{"formula": "TaNbN2", "sg": "P-6m2", "xc": "LDA", "density of states within about 0.2 eV of the Fermi level [states/eV per atom]": 0.086}
{"formula": "Ni₃Pt₂", "sg": "C2/m", "xc": "vdW-DF-cx", "density of states within about 0.2 eV of the Fermi level [states/eV per atom]": 1.533, "spin polarisation near the Fermi level [%]": -65.03, "largest spin moment on one atom [μB]": 0.713}
{"formula": "P₄Ta", "sg": "C2/c", "case": "(0 0 1) face, 11.1 Å thick film", "xc": "PBEsol", "density of states within about 0.2 eV of the Fermi level [states/eV per atom]": 0.392}
{"formula": "AlCNb₂ MAX phase", "sg": "P6₃/mmc", "case": "(112̄0) face, 7.8 Å thick film", "xc": "PBEsol", "density of states within about 0.2 eV of the Fermi level [states/eV per atom]": 0.621}
{"formula": "CdO", "sg": "Fm-3m", "case": "(001) surface, 4.7 Å film", "xc": "WC", "density of states within about 0.2 eV of the Fermi level [states/eV per atom]": 0.117}
{"formula": "1T-TaS2", "sg": "P-3m1", "xc": "LDA+SOC", "density of states within about 0.2 eV of the Fermi level [states/eV per atom]": 0.482, "mean Fermi velocity [10⁵ m/s]": 5.453}
{"formula": "CoNi", "sg": "Fd3̄m", "case": "(0 0 1) face, 6.9 Å thick film", "xc": "r²SCAN", "density of states within about 0.2 eV of the Fermi level [states/eV per atom]": 1.109, "spin polarisation near the Fermi level [%]": -77.07, "largest spin moment on one atom [μB]": 2.015}
{"formula": "Ni2GeSi", "sg": "P21/m", "case": "(001) surface, 5.7 Å film", "xc": "PBEsol", "density of states within about 0.2 eV of the Fermi level [states/eV per atom]": 0.564}